K<sub>2</sub>BaBiH (No. 10), Cs dopant on a Ba site, 1 in every 6 substituted / r²SCAN (remark: doubtful) / energy of substitution 1.2 eV
V2Mn3Al (P4/mmm), (101) surface, 8.2 Å film / r²SCAN (remark: doubtful) / net spin moment 0.8 μB/atom
MgScPd6 (P4/mmm), neutral Pd vacancy (next to 8 Pd and 4 Sc), 32-atom cell / SCAN / DOS near E<sub>F</sub> (about ±0.4 eV) 0.749 states/eV per atom
Sr2Au2PAs (P-6m2), (11-20) surface, 8.8 Å film / sX-LDA / calculated lowest direct band-gap energy E<sub>dir</sub> 0.739 eV
Sc<sub>3</sub>Al<sub>5</sub>Ir<sub>4</sub>Co<sub>2</sub>Ni<sub>2</sub> (No. 6) / HSE / net spin moment 0.2 μB/atom
K<sub>2</sub>HTiF<sub>7</sub> (No. 11), S dopant on a F site (site 2 of 5), 1 in every 28 substituted / HSE / a-axis length 6.238 Å / cell length b 6.045 Å / unit cell dimension c 9.607 Å / average distance from the impurity site to its closest neighbour 1.924 Å / per-atom volume change ΔV/V<sub>0</sub> 4.950 %
LuFeNO (110) surface (No. 123), thickness t = 6.9 Å / GGA-PBEsol / net spin moment 1.0 μB/atom
CuSnSb (No. 216), Zn dopant on a Cu site, 1 in every 8 substituted / r²SCAN+rVV10 (remark: doubtful) / energy of substitution 0.4 eV
rutile tin dioxide (No. 136), Na dopant on a Sn site, 25% Na doping / r²SCAN / a-axis length 4.840 Å / unit cell dimension c 3.294 Å / mean distance between the dopant and its 6 nearest neighbours 2.241 Å / per-atom volume change ΔV/V<sub>0</sub> 6.344 %
Fe<sub>6</sub>CoNi<sub>5</sub>Pt<sub>2</sub> (No. 38) / SevenNet-0 (machine-learned potential) / ΔE<sub>f</sub> 0.0 eV per atom
LaNi2Ga5 (Immm) / PET-OMat-S (machine-learned potential) / elastic-constant Debye temperature T<sub>D</sub> 315.0 K
Pd<sub>8</sub>InGa<sub>2</sub> (001) surface (No. 71), thickness t = 6.1 Å / r²SCAN+SOC (remark: doubtful: it includes the strain energy of another functional's geometry) / specific surface energy 1.5 J m⁻²
ZrIrAs (P-6m2), (11-20) surface, 10.8 Å film / DFT-LDA / calculated band gap 0.0 eV
Cs<sub>2</sub>AgCl<sub>7</sub> (No. 12) / HSEsol (remark: doubtful) / calculated widest band gap in the vicinity of the Fermi level 1.724 eV
Ag2Te2O7 (Imma), Nb substituting for Te (site 2 of 2), 1 in 8 / TM (remark: doubtful: it includes the strain energy of another functional's geometry) / energy of substitution -5.9 eV
MgCdTe<sub>2</sub> (100) surface (No. 31), thickness t = 11.4 Å / HSE / average nearest-neighbour interatomic distance 2.769 Å / vertical distance between the film's topmost and bottommost nuclei 9.617 Å / shortest interatomic contact 2.717 Å